Simulation summary

- amorphous SiO2 surface bearing 4.1 OH groups per nm², reaction [C7H5O2]* + Ru(tmm)(CO)3 → [C7H5O2]Ru(tmm)(CO)2* + CO (Ru(tmm)(CO)3 = tricarbonyl(trimethylenemethane)ruthenium) at a full inhibitor layer of benzoic acid (bound by PhCOOH + OH* → C7H5O2* + H2O; 3.4 per nm²), 1.45 nm² cell, gas at 10 Pa: transition-state theory on r²SCAN+rVV10 (remark: not checked against measurements; one patch of a glass that a learned potential made; the slab has a lower form; with estimated vibrations) log10(net TOF / s⁻¹) at 150 °C, without competing reactions -18.6, log10(net TOF / s⁻¹) at 250 °C, without competing reactions -15.4, log10(net TOF / s⁻¹) at 350 °C, without competing reactions -13.2
- amorphous HfO2 surface bearing 6.7 OH groups per nm², reaction HfCl4 → HfCl3* + Cl* at a full inhibitor layer of benzoic acid (bound by PhCOOH + OH* → C7H5O2* + H2O; 5.0 per nm²), less one molecule per cell,, 1.19 nm² cell, gas at 10 Pa: transition-state theory on rev-vdW-DF2//r²SCAN+rVV10 (remark: not checked against measurements; from a constrained structure, not a true saddle; one patch of a glass that a learned potential made; the product can fall back, so it assumes a further step that takes 1 s; the top may be a constrained point on the way into the layer; with estimated vibrations) log10(net TOF / s⁻¹) at 150 °C, without competing reactions -11.7, log10(net TOF / s⁻¹) at 250 °C, without competing reactions -12.0, log10(net TOF / s⁻¹) at 350 °C, without competing reactions -12.2
- clean Cu(111) surface, reaction HfCl4 → HfCl3* + Cl* at a full inhibitor layer of thiophene (bound by thiophene → C4H3S* + ½ H2; 4.7 per nm²), less one molecule per cell,, 1.48 nm² cell, gas at 10 Pa: transition-state theory on rev-vdW-DF2//r²SCAN+rVV10 (remark: not checked against measurements; an unconfirmed saddle; the inhibitors move aside, over an unknown barrier; the product can fall back, so it assumes a further step that takes 1 s; with estimated vibrations) log10(net TOF / s⁻¹) at 150 °C, without competing reactions -10.7, log10(net TOF / s⁻¹) at 250 °C, without competing reactions -11.0, log10(net TOF / s⁻¹) at 350 °C, without competing reactions -11.1
- TiN (100), bare, reaction NiCp2 → Ni(C5H5)* + C5H5* (NiCp2 = bis(cyclopentadienyl)nickel) at a full inhibitor layer of butanethiol (bound by BuSH → C4H9S* + ½ H2; 5.6 per nm²), 1.78 nm² cell, gas at 10 Pa: transition-state theory on rev-vdW-DF2//r²SCAN+rVV10 (remark: not checked against measurements; from a constrained structure, not a true saddle; the final products' energy is unknown; the inhibitors move aside, over an unknown barrier; the reference layer relaxed to a lower form; with estimated vibrations) log10(net TOF / s⁻¹) at 150 °C, without competing reactions -76.7, log10(net TOF / s⁻¹) at 250 °C, without competing reactions -62.1, log10(net TOF / s⁻¹) at 350 °C, without competing reactions -52.0